Calculated properties

According to r²SCAN+rVV10, W(CO)6 adsorbed on β-Si3N4(0001) with 6.0 OH and 6.0 NH per nm² (coverage 0.67 per nm², intact) (remark: the surface is metastable, as it has a lower form) has a deformation energy of the substrate of 0.03 eV, a deformation energy of the adsorbate of 0.01 eV, an interaction energy between the distorted adsorbate and distorted surface of -0.70 eV and a ΔE_c,nl on adsorption (nonlocal dispersion term) of -0.38 eV.
According to r²SCAN+rVV10, SiMe4 adsorbed on Si0.5Ge0.5(100)-(2×1), with one H on each dimer atom (molecular adsorption, coverage 0.82 nm⁻²) (remark: one random arrangement of the alloy) has a deformation energy of the substrate of 0.00 eV, a deformation energy of the adsorbate of 0.00 eV, an interaction energy between the distorted adsorbate and distorted surface of -0.30 eV and a ΔE_c,nl on adsorption (nonlocal dispersion term) of -0.25 eV.
At the r²SCAN+rVV10 level, Hf(MeCp)2Me(OMe) adsorbed on amorphous SiO2 with 2.1 OSiMe3 and 2.1 OH per nm² (molecular adsorption, coverage 0.69 nm⁻²) (remark: one small patch, and a learned potential made the glass; the surface is metastable, as it has a lower form) shows a deformation energy of the substrate of 0.36 eV, a deformation energy of the adsorbate of 0.16 eV, an interaction energy between the distorted adsorbate and distorted surface of -1.59 eV and a ΔE_c,nl on adsorption (nonlocal dispersion term) of -0.91 eV.
At the r²SCAN+rVV10 level, C₂H₄ on Ru(0001)-(1×1)-H with H in fcc hollow sites (molecular adsorption, coverage 0.99 nm⁻²) shows a deformation energy of the substrate of 0.00 eV, a deformation energy of the adsorbate of 0.00 eV, an interaction energy between the distorted adsorbate and distorted surface of -0.23 eV, a ΔE_c,nl on adsorption (nonlocal dispersion term) of -0.18 eV, a ΔZPVE upon adsorption of 0.02 eV and a maximum adsorbate vibrational wavenumber (harmonic approximation) of 3216 1/cm.
At the r²SCAN+rVV10 level, HfCl₄ on an otherwise clean W(110) surface (molecular adsorption, coverage 0.88 nm⁻²) shows a deformation energy of the substrate of 0.28 eV, a deformation energy of the adsorbate of 2.91 eV, an interaction energy between the distorted adsorbate and distorted surface of -6.28 eV, a ΔE_c,nl on adsorption (nonlocal dispersion term) of -0.75 eV, a ΔZPVE upon adsorption of 0.02 eV and a maximum adsorbate vibrational wavenumber (harmonic approximation) of 353 1/cm.
According to r²SCAN+rVV10, CF adsorbed on the hydroxylated (0001) surface of α-Al₂O₃, with 15.3 bridging OH groups per nm² (molecular adsorption, coverage 0.73 nm⁻²) has a deformation energy of the substrate of 0.41 eV, a deformation energy of the adsorbate of 0.22 eV, an interaction energy between the distorted adsorbate and distorted surface of -1.75 eV, a ΔE_c,nl on adsorption (nonlocal dispersion term) of -0.15 eV, a ΔZPVE upon adsorption of 0.06 eV and a maximum adsorbate vibrational wavenumber (harmonic approximation) of 997 1/cm.
According to r²SCAN+rVV10, pyridine adsorbed on bare monoclinic WO3(001) (molecular adsorption, coverage 0.92 nm⁻²) has a deformation energy of the substrate of 0.28 eV, a deformation energy of the adsorbate of 0.02 eV, an interaction energy between the distorted adsorbate and distorted surface of -1.90 eV and a ΔE_c,nl on adsorption (nonlocal dispersion term) of -0.40 eV.
According to r²SCAN+rVV10, AlMe3 adsorbed on fluorinated bixbyite In2O3(111), with 3.4 bridging F per nm² (molecular adsorption, coverage 0.56 nm⁻²) (remark: at best metastable, as a reacted form is lower in r2SCAN+rVV10) has a deformation energy of the substrate of 0.46 eV, a deformation energy of the adsorbate of 1.24 eV, an interaction energy between the distorted adsorbate and distorted surface of -3.77 eV and a ΔE_c,nl on adsorption (nonlocal dispersion term) of -0.45 eV.